Formula  Space group  Functional  Result
Al₃C₃Cr₄Y₂  C2/c  DFT (r2SCAN)  occupied C 2p band centre relative to EF -3.79 eV
AgTa2Se2S4  C2/m  r2SCAN+rVV10  occupied S 3p band centre relative to EF -3.53 eV
As₈Cu₅Y₄  Amm2  DFT (r2SCAN)  occupied As 4p band centre relative to EF -3.68 eV
Ge₂La₆SiTe₃  C2/m  r2SCAN+rVV10  occupied Ge 4p band centre relative to EF -0.75 eV; number of 3p electrons per silicon atom in filled states 3.2; occupied Si 3p band centre relative to EF -0.75 eV; number of 5s electrons per tellurium atom in filled states 1.6; occupied Te 5s band centre relative to EF -11.16 eV; number of 5p electrons per tellurium atom in filled states 4.5
Cu13Ge3WS16  P-43n  DFT (r2SCAN)  occupied W 5d band centre relative to EF -4.63 eV; number of 3p electrons per sulfur atom in filled states 4.7; occupied S 3p band centre relative to EF -4.27 eV
As₃SnTe₄Y₈  R3̄m  r2SCAN+rVV10  occupied As 4s band centre relative to EF -11.35 eV; number of 4p electrons per arsenic atom in filled states 4.0; occupied As 4p band centre relative to EF -3.28 eV; number of 5s electrons per tellurium atom in filled states 1.6; occupied Te 5s band centre relative to EF -12.51 eV; number of 5p electrons per tellurium atom in filled states 4.6
AsAuY₂  Cmcm  DFT (r2SCAN)  occupied As 4p band centre relative to EF -2.68 eV
BiGaY₂  Cmcm  r2SCAN+rVV10  occupied Bi 6s band centre relative to EF -10.98 eV; number of 6p electrons per bismuth atom in filled states 3.8; occupied Bi 6p band centre relative to EF -2.43 eV
AsBa₂BiGa  P2₁/m  r2SCAN+rVV10  occupied As 4p band centre relative to EF -2.11 eV
As₂BiSn  R3̄m  r2SCAN+rVV10  occupied Bi 6p band centre relative to EF -3.65 eV; number of 4s electrons per arsenic atom in filled states 1.7; occupied As 4s band centre relative to EF -10.70 eV; number of 4p electrons per arsenic atom in filled states 3.6; occupied As 4p band centre relative to EF -3.03 eV
Bi₄In₄Sn  I4/m  r2SCAN+rVV10  occupied Sn 5p band centre relative to EF -3.20 eV; number of 6s electrons per bismuth atom in filled states 1.8; occupied Bi 6s band centre relative to EF -10.69 eV; number of 6p electrons per bismuth atom in filled states 3.0; occupied Bi 6p band centre relative to EF -2.75 eV
BiIn₃Te  P2₁/m  r2SCAN+rVV10  occupied Bi 6p band centre relative to EF -2.51 eV; number of 5s electrons per tellurium atom in filled states 1.7; occupied Te 5s band centre relative to EF -11.31 eV; number of 5p electrons per tellurium atom in filled states 4.3; occupied Te 5p band centre relative to EF -2.85 eV